rev-vdW-DF2 gives tetragonal MgGeSn4O6 in P4mm, #99 (3 GPa) a direction-averaged hole mass m_h (harmonic mean) of 1.328 m₀.
PBE gives monoclinic Ga2PAs in Pm, #6 a direction-averaged hole mass m_h (harmonic mean) of 0.115 m₀.
PBE gives orthorhombic TaNbO5 in Pmc2_1, #26 (uniaxially strained by -3% along [100]) a direction-averaged hole mass m_h (harmonic mean) of 1.636 m₀.
LDA gives zinc blende gallium(III) nitride a direction-averaged hole mass m_h (harmonic mean) of 0.352 m₀. In the lab, GaN (P63mc) shows a hole mass of 0.6 m_e (density-of-states).
PBE gives trigonal MgZn2Se3 in P3m1, #156 a direction-averaged hole mass m_h (harmonic mean) of 0.349 m₀, a VRH shear modulus G of 21.42 GPa, a Young's modulus (Voigt–Reuss–Hill average) of 56.48 GPa, a single-crystal elastic constant C11 of 82.18 GPa and a single-crystal elastic constant C12 of 39.41 GPa.
mBJ predicts that tetragonal B2S2Te in I4_1md, #109 (1.5 GPa) has a direction-averaged hole mass m_h (harmonic mean) of 0.934 m₀.
GLLB-SC predicts that W3MoS2Se6 in P3m1 has a direction-averaged hole mass m_h (harmonic mean) of 1.127 m₀.
PBEsol predicts that tetragonal SrPbTiSnO6 in P4mm, #99 (cell parameters taken from BaSrTiSnO6) (remark: doubtful) has a direction-averaged hole mass m_h (harmonic mean) of 1.450 m₀.